First-principles data

When copper gallium vanadium oxide (Cu3GaV4O14) (P1) is calculated with r2SCAN+U, the B/G ratio is 2.04, the longitudinal sound velocity is 5.16 km s⁻¹, the transverse acoustic velocity is 2.81 km s⁻¹, the mean sound speed is 3.13 km s⁻¹, the T_Debye is 396 K and the κL,min is 1.1 W/(m·K). When scandium magnesium hydride (Sc2MgH2) (I4/mmm) is calculated with r2SCAN, the E_form is -0.5 eV atom⁻¹. We ran r2SCAN on YScNi10 intermetallic (Pmmm) and found that its fractional change in magnetic moment per fractional change in volume is 1.39 and its incompressibility K is 170 GPa. When CrCu4Sn intermetallic (F-43m) is calculated with r2SCAN, the volume-specific absorption cross-section σ_abs/V of a small sphere in H₂O (400–700 nm) is 14 μm²/μm³ and the volume-specific absorption cross-section σ_abs/V of a small sphere in H₂O (700–1350 nm) is 3.1 μm²/μm³. When zirconium platinum nitride (Zr3PtN) (Cmcm) is calculated with r2SCAN, the plasma frequency ωp is 3.43 eV, the rms Fermi velocity ⟨v_F²⟩^(1/2) is 4.04 ×10⁵ m/s, the ρ·λ is 17.4 ×10⁻¹⁶ Ω m², the lowest plasma frequency ωp is 3.09 eV, the Drude plasma energy (maximum over directions) is 3.83 eV and the resistivity scaling figure of merit ρλ for the best axis is 14.6 ×10⁻¹⁶ Ω m². We ran r2SCAN with spin–orbit coupling on thallium silver rhodium fluoride (Tl2AgRhF6) (Fm-3m) and found that its valence-band ΔSO is 0.23 eV, its hole-band spin splitting is 0.00 meV, its valence-band spin-splitting coefficient α is 0.00 eV Å, its conduction-band spin splitting is 0.00 meV and its conduction band spin splitting parameter αc is 0.00 eV Å. We ran r2SCAN on vanadium platinum silicide (V2PtSi2) (P4/mbm) and found that its average V Bader charge is 1.08 e, its average Pt Bader charge is -1.95 e and its average Si Bader charge is -0.10 e. When Ca2Au3Sn2 intermetallic (R-3m) is calculated with r2SCAN, the volume-specific absorption cross-section σ_abs/V of a small sphere in H₂O (400–700 nm) is 19 μm²/μm³ and the volume-specific absorption cross-section σ_abs/V of a small sphere in H₂O (700–1350 nm) is 5.2 μm²/μm³.